Computed values

A neutral Pt-on-Si antisite in YPtSi (Pnma) (24-atom cell) was studied in TPSS, where its density of states within about 0.4 eV of the Fermi energy equals 0.482 states/eV per atom.
Within PBEsol, a (101)-oriented film of CoAu5 (~11 Å slab cut parallel to {331} of the cubic parent structure, with Ag occupying the outermost Au sites) is found to have a mean nearest-neighbour distance of 2.654 Å, a thickness t measured between outermost atomic centres of 10.11 Å and a distance from a substituted site to the nearest host atom in the film of 2.688 Å.
Within HSE06, the (10-10) surface of Ti2CSb (P63/mmc) (8.3 Å film) is found to have a density of states within about 0.2 eV of the Fermi energy of 0.653 states/eV per atom.
corundum-type Ti2O3 was studied in MS-PBEl, where its density of states within about 0.4 eV of the Fermi energy equals 0.494 states/eV per atom.
Within r2SCAN, Ta4InSe4S4 (F-43m) is found to have a V/N of 22.1 Å³ per atom.
Within r2SCAN, Ni(Pd) in PdAl5 (I4/mcm) (sublattice concentration 1/8) is found to have a ΔE_sub of 0.40 eV.
RhPt2Ge4 (C2/m) was studied in PBEsol, where its E_f equals -0.47 eV/atom.
Within rVV10, Nb(Ta) in TaSn3S7Se (P3m1) (sublattice concentration 1/4) is found to have a density of states within about 0.4 eV of the Fermi energy of 0.234 states/eV per atom.